DFT results

LAK predicts that La at Hf's lattice site in an m-HfO$_{2}$(010) stack between TiN(001) electrodes, excess O 3.7 nm⁻² (10.8 Å from the electrode's outer plane at interface 2, in the monoclinic HfO2, at a site bonded to 7 O, 9.4×10¹³ per cm²) (remark: one site in one model; not checked against measurements) has a formation energy at the electrode's Fermi level (against double hcp La and hcp Hf) of 2.00 eV.

r2SCAN on r2SCAN+rVV10 geometries predicts that a C atom (in C5O5W; bonded to O and W; one of 3 alike) of reacted W(CO)6 (split into C5O5W (on Ru) and CO (on Ru)) on Ru(0001) surface with a 1/4 ML p(2×2) oxygen adlayer in hcp hollow sites (coverage 0.99 per nm²) (remark: other products may be lower) has a Bader charge of C (ground state) of 0.91 e, a Bader charge of C (with the core hole, counting its charge) of 0.26 e, an adsorbate's gain of Bader electrons with the core hole (which overstates the charge transfer) of 0.96 and a range of the initial-state C 1s shifts over the like atoms (highest less lowest) of 0.08 eV.

rev-vdW-DF2//r2SCAN+rVV10 gives tetrakis(dimethylamido)hafnium adsorbed on a full inhibitor layer of trimethoxy(propyl)silane (bound by Si(nPr)(OMe)3 → SiC5H13O2* + CH3O*; 1.7 per nm²), less one molecule per cell, on bare TiN(100) surface (1.78 nm² cell) (remark: not checked against measurements; its electronic state is in doubt) a molecular adsorption energy (negative if bound) of -0.90 eV.

harmonic transition-state theory on optB88-vdW//rev-vdW-DF2 gives the reaction HCOOH* → HCO* + OH* on Co(0001) (remark: the same calculation in rev-vdW-DF2 missed its lab check on barriers; the barrier may be far too high, as the path may not begin at the reactant's lowest pose) a log10 of the forward rate constant in s⁻¹ (200 °C) of 5.7, a log10 of the forward rate constant in s⁻¹ (300 °C) of 6.8, a log10 of the forward rate constant in s⁻¹ (400 °C) of 7.6, a log10 of the backward rate constant in s⁻¹ (300 °C, per site at unit coverages) of 3.9 and a log10 of the reaction probability per collision from the gas (300 °C) of -3.8.

harmonic transition-state theory on RPBE//rev-vdW-DF2 gives the elementary step SiBr$_{2}$Cl* + * → SiBrCl* + Br* on NbSi$_{2}$(10$\bar{1}$2) with Si termination a log10 of the forward rate constant in s⁻¹ (200 °C) of 10.9, a log10 of the forward rate constant in s⁻¹ (300 °C) of 11.2, a log10 of the forward rate constant in s⁻¹ (400 °C) of 11.4 and a log10 of the backward rate constant in s⁻¹ (300 °C, per site at unit coverages) of 8.0.

LAK on r2SCAN geometries predicts that an O atom (bonded to 4 Ga; 2.29 Å from the defect) at interstitial H (charge -1; as a hydroxyl; nearest metals Ga at 2.4 Å, Ga at 2.5 Å, Ga at 2.5 Å, Ga at 2.6 Å and Ga at 2.9 Å) in Ga$_{2}$O$_{3}$ (amorphous) (remark: such values missed their lab check; a learned potential made the glass; metals trap two of the electrons, and in HSE06 such forms are almost never as stable as charge +1) has a quadrupole coupling C_Q of ¹⁷O of 4.37 MHz.

DFT-r2SCAN gives an O atom (bonded to 1 Ga and 2 Zn; to 1 In, 1 Ga and 2 Zn without the defect; 2.88 Å from the defect) at an O vacancy holding one H (charge -1; as H on metal; the missing O was bonded to 2 In and 2 Zn; nearest metals In at 1.7 Å, Zn at 1.9 Å, Zn at 2.0 Å, Zn at 2.6 Å and Zn at 3.3 Å) in amorphous In-Ga-Zn-O (In:Ga:Zn = 1:1:2) (remark: not checked against measurements; a learned potential made the glass; it may ionize in a larger cell; metals trap two of the electrons, and in HSE06 such forms are almost never as stable as charge +1; includes a lasting rearrangement of the glass; without the cell's charged background, about 0.2 eV higher per unit of positive charge; with the core hole its sign may differ) an initial-state O 1s binding-energy shift (relative to its element's mean in the defect-free film) of -0.12 eV and an initial-state O 1s binding-energy shift (relative to the same atom without the defect) of -0.35 eV.

optB88-vdW//r2SCAN+rVV10 predicts that the reaction O-H* + Ge2H6 → O-GeH2(GeH3)* + H2 on dried amorphous SiO2, with strained, exposed Si and 1.4 free OH per nm² (1.45 nm² cell) (remark: r2SCAN+rVV10 missed its lab check on barriers; one patch of a glass that a learned potential made; the slab has a lower form) has an activation barrier (from the adsorbed state) of 1.90 eV and a transition-state energy (relative to the separated reactants) of 1.22 eV.

PBEsol (partly with r2SCAN force constants) + T-matrix and Boltzmann transport predicts that W at the Al position (W$_\text{Al}$) in zinc blende AlP (charge +1, 2 unpaired electrons, no free-carrier scattering, 1e20 defects/cm³) (remark: the same calculation in r2SCAN missed its lab check on dopants that give free carriers; the defect's scattering is probably a little low; leaves out scattering by the defect's spin or reorientation) has a reduction of the lattice thermal conductivity at 300 K of 63 % and an added thermal resistivity at 300 K of 21 m K/kW.

rev-vdW-DF2 predicts that orthorhombic V$_{3}$B$_{4}$ (space group Immm) (remark: not checked against measurements) has a harmonic enthalpy of formation at 298 K of -0.830 eV/atom.

LAK on r2SCAN geometries gives an O atom (bonded to 2 In and 1 Ga; to 3 In and 1 Ga without the defect; 2.69 Å from the defect) at interstitial H (charge -1; as H on metal; nearest metals In at 1.8 Å, In at 1.9 Å, Ga at 3.1 Å, In at 3.2 Å and In at 3.4 Å) in amorphous In-Ga-O with In:Ga = 3:1 (remark: such values missed their lab check; a learned potential made the glass; usually not the lowest form at this charge; includes a lasting rearrangement of the glass) a quadrupole coupling C_Q of ¹⁷O of -3.91 MHz.

HSE06 on r2SCAN geometries predicts that a Ga atom (bonded to 4 O; 1.95 Å from the defect) at an O vacancy (charge +2; the missing O was bonded to 2 Ga and 1 Zn; nearest metals Ga at 1.9 Å, Ga at 2.0 Å, Zn at 2.7 Å, Zn at 2.8 Å and Zn at 3.2 Å) in amorphous InGaZnO4 (cooled at 3 K/ps) (remark: such values missed their lab check; a learned potential made the glass) has a quadrupole coupling C_Q of ⁷¹Ga of 17.5 MHz.

DFT-r2SCAN predicts that Au at the Co position (Au$_\text{Co}$) in CaF2-type CoSi$_{2}$ (remark: not checked against measurements) has a relaxation volume of 11.9 Å³, a slope of the formation energy with tensile biaxial strain in the (001) plane of -117 meV/% and a slope of the formation energy with tensile strain under uniaxial stress along [100] of -36 meV/%.

r2SCAN+rVV10 predicts that the reaction Ru(tmm)(CO)3 → Ru(CO)3* + tmm* (Ru(tmm)(CO)3 = tricarbonyl(trimethylenemethane)ruthenium) on W(110) (clean surface) (1.13 nm² cell) (remark: this method missed its lab check on barriers; a higher saddle may lie on the way; the adsorbed molecule has a nearly broken bond) has an activation barrier (from the adsorbed state) of 1.10 eV.

r2SCAN on r2SCAN+rVV10 geometries gives a vacuum-separated ZrO$_{2}$ (110) slab containing 4 cation planes and constructed from the tetragonal structure (space group P42/nmc) (indexed on a 3.6 × 3.6 × 5.2 Å cell, with 2 × (O replaced by 2 F) on each face per 26 Å² cell) (remark: not checked against measurements) an energy of the crystal that it was cut from relative to the bulk monoclinic (P21/c) phase of 79.8 meV per cation.

rev-vdW-DF2 gives AlCl3(ads) → AlCl2(ads) + Cl(ads) on the Mo(111) surface (remark: this method puts whole depositions too far uphill) a reaction energy (each species adsorbed separately) of -0.19 eV.

CCSD(T)//ωB97X-D3(BJ) predicts that the process e⁻ + MoO$_{2}$Cl(NH$_{2}$) → MoO$_{2}$Cl + NH$_{2}$⁻ (dissociative attachment, gas phase) (remark: not checked against measurements; some of this molecule's thresholds have a large triples correction) has a thermochemical threshold energy at 0 K of 3.20 eV.

r2SCAN+rVV10 gives the reaction butanal → C4H7O* + H* (by C-H scission) on model native oxide of Cu: Cu$_{2}$O(100), bridging OH coverage 5.6 per nm² (1.43 nm² cell) a H-O distance at the transition state (a bond that the reaction forms) of 1.36 Å, a C-Cu distance at the transition state (a bond that the reaction forms) of 2.09 Å, a C-H distance at the transition state (a bond that the reaction breaks) of 1.35 Å and a lower bound on the transition state's imaginary frequency of 971 cm-1.

rev-vdW-DF2 gives Zn(C$_{5}$H$_{14}$N$_{2}$)Cl$_{2}$ (solid, SMILES for C$_{5}$H$_{14}$N$_{2}$: CN(C)CCCN) (molecular crystal, space group P21/c, 8 formula units per primitive cell) a density of 1.652 g/cm³ and a lattice constant along the unique axis of 11.689 Å.

HSE06 on r2SCAN geometries predicts that an O atom (bonded to 3 In and 1 Zn; 3.58 Å from the defect) at interstitial H (charge -1; as a hydroxyl; nearest metals Zn at 2.5 Å, Ga at 2.5 Å, Zn at 2.5 Å, In at 2.6 Å and In at 2.8 Å) in amorphous In-Ga-Zn-O (In:Ga:Zn = 3:1:1) (remark: such values missed their lab check; a learned potential made the glass; it may ionize in a larger cell; metals trap two of the electrons, and in HSE06 such forms are almost never as stable as charge +1; includes a lasting rearrangement of the glass; the sign means little, as η is near 1) has a quadrupole coupling C_Q of ¹⁷O of 2.69 MHz.

r2SCAN on HSE06 geometries gives Ru at an interstitial site (Ru$_\text{i}$) in monoclinic HfO$_{2}$ (charge +2, spin 1, about Ci symmetry, nucleus: Ru with 4 O at 2.00 Å and 2 Hf at 2.56 to 2.57 Å, part of the defect and with the most spin) (remark: not checked against measurements; the ground state is unsure) a quadrupole coupling eQVzz/h of ¹⁰¹Ru of 182 MHz.

r2SCAN+rVV10//rev-vdW-DF2 predicts that the splitting of surface-bound SiH$_{3}$OCH(CH$_{2}$N(CH$_{3}$)$_{2}$)(CH$_{3}$) into surface-bound SiH$_{2}$OCH(CH$_{2}$N(CH$_{3}$)$_{2}$)(CH$_{3}$) and one hydrogen adatom on the NiSi(111) face terminated by both nickel and silicon (remark: not checked against measurements) has a reaction energy (each species adsorbed separately) of -1.37 eV.

HSE06 on r2SCAN geometries gives an O atom (bonded to 1 In, 1 Ga and 1 Zn; 3.90 Å from the defect) at interstitial H (charge +1; as a hydroxyl; nearest metals In at 2.3 Å, In at 2.6 Å, In at 2.7 Å, In at 2.7 Å and Ga at 3.0 Å) in amorphous In-Ga-Zn-O (In:Ga:Zn = 2:2:1) (remark: such values missed their lab check; a learned potential made the glass; includes a lasting rearrangement of the glass) a quadrupole coupling C_Q of ¹⁷O of 4.34 MHz.

ωB97M-V//ωB97X-D3(BJ) gives the gas-phase dissociation 2-C5F8⁻ → C2F5⁻ + CF3CC (parent molecule: octafluoro-2-pentyne) (remark: not checked against measurements) a dissociation energy at 0 K of 4.48 eV.